Computed values

amorphous InGaZnO4 (cooled at 3 K/ps), O atom (neighbours In at 2.08 Å (which has 5 O), Zn at 2.10 Å (5 O), In at 2.13 Å (5 O); 2.58 Å from the defect) at an O vacancy (charge +1; the missing O was bonded to 2 In, 1 Ga and 1 Zn; nearest metals Zn at 1.8 Å, In at 2.0 Å, Ga at 2.1 Å, In at 3.1 Å and Ga at 3.6 Å) by HSE06 on r²SCAN geometries (remark: a learned potential made the glass; it may ionize in a larger cell; this form is never the stable one in HSE06) -> spin-up minus spin-down s-electron count in the atomic PAW sphere 0.004 electrons, spin-up minus spin-down p occupancy of the atom's PAW sphere 0.055 electrons